DFT results

[HSE06] Ga4CoRh2La (R-3m), (11-20)-oriented surface, 6.2-Å-thick slab: work function = 4.05 eV
[HSE06] W2La3N6 (I4/mmm), (1 0 1)-oriented surface, 3.9-Å-thick slab: work function = 2.11 eV